{"formula": "Si(100)-(2×1), with one H on each dimer atom", "case": "etch step (*Si)2(*SiH)SiF + HF(g) + H2O(g) → (*Si)(*SiH)SiF2 + *SiH + H2O(g) (HF breaking the Si-Si back bond, with H2O as the proton's relay; doped with As; As in place of a subsurface Si, two bonds from the site), 1.18 nm² cell", "xc": "r2SCAN+rVV10", "remark": "a state is metallic, and so sensitive to the k-mesh; for very heavy doping, and the dopant's effect is uncertain by about 0.1 eV", "new Si-F bond length in the product [Å]": 1.60, "new Si-H bond length in the product [Å]": 1.49}
{"formula": "amorphous SiO₂ terminated by -OSi(CH₃)₃ at 2.1 nm⁻² and -OH at 2.1 nm⁻²", "case": "etch step (*O)3Si(OH) + HF(g) + H2O(g) → (*O)3SiF + H2O(g) + H2O(g) (HF replacing OH, with H2O as the proton's relay), at the Si atom initially coordinated to four O atoms at 1.60, 1.61, 1.62 and 1.65 Å, breaking the 1.62 Å bond, 1.45 nm² supercell", "xc": "r2SCAN+rVV10", "remark": "one patch of a glass that a learned potential made; one site of one small amorphous model", "new Si-F bond length in the product [Å]": 1.58}